Within r²SCAN+rVV10, a free-standing (001) film of 6 cation layers cut from tetragonal (P42/nmc) ZrO2 (indexed on a 3.6 × 3.6 × 5.2 Å cell, with 1 NH3 taken up on each face per 26 Å² cell) (remark: not checked against measurements; the film left that phase as it relaxed, and what it became depends on the search; sensitive to the arrangement of H) is found to have an effective coordination number in cation layer 1 (counted from the face with the higher vacuum level) of 6.1, an effective coordination number in cation layer 2 (counted from the face with the higher vacuum level) of 6.5, an effective coordination number in cation layer 3 (counted from the face with the higher vacuum level) of 6.7, an effective coordination number in cation layer 4 (counted from the face with the higher vacuum level) of 6.7, an effective coordination number in cation layer 5 (counted from the face with the higher vacuum level) of 6.6 and an effective coordination number in cation layer 6 (counted from the face with the higher vacuum level) of 5.9.
Within r²SCAN+rVV10, a freestanding (010)-oriented HfO<sub>2</sub> thin film 6 cation layers thick, cut from the ferroelectric orthorhombic Pca2_1 phase (top and bottom surfaces each with 2 NH replacing oxygen per 26 Å² cell, polar direction c) (remark: not checked against measurements) is found to have an effective coordination number in cation layer 1 (counted from the surface, mean of both faces) of 4.9, an effective coordination number in cation layer 2 (counted from the surface, mean of both faces) of 6.4 and an effective coordination number in cation layer 3 (counted from the surface, mean of both faces) of 6.8.
a free-standing (-101) slab of monoclinic (P21/c) Hf<sub>0.5</sub>Zr<sub>0.5</sub>O<sub>2</sub> with 8 cation layers (hafnium planes alternating with zirconium planes, each surface having 2 oxygen atom(s) per 35 Å² cell replaced with 2 fluorine atoms apiece) was studied in r²SCAN+rVV10 (remark: not checked against measurements), where its effective coordination number in cation layer 1 (counted from the surface, mean of both faces) equals 5.8, its effective coordination number in cation layer 2 (counted from the surface, mean of both faces) equals 6.7, its effective coordination number in cation layer 3 (counted from the surface, mean of both faces) equals 6.7 and its effective coordination number in cation layer 4 (counted from the surface, mean of both faces) equals 6.7.